Task: estimate the transition-state theory on r2SCAN+rVV10 (no better than guessing on published processes) result for the initial uptake of bis(ethylcyclopentadienyl)ruthenium after the inhibitor aniline (100 Pa; a full layer wherever it stays) on bare WC(0001), ending in W versus methylated amorphous SiO2 (a model of SiOCH), with 2.8 Si-CH3 and 1.4 OH per nm² (precursor at 10 Pa) (remark: this method missed its lab check on sticking probabilities; first steps on ideal surfaces, not a film's selectivity; one patch of a glass that a learned potential made; the limits are for a further step that takes 1 s or no time; the slab may have a lower form; this approach missed its lab check on selectivity; uptake on SiOCH is rough; uptake on WC(0001) may be too high).
Answer: lower bound on log10 of the WC(0001):SiOCH uptake-rate ratio at 150 °C 10.7 and upper bound on log10(r_WC(0001)/r_SiOCH) at 150 °C 14.6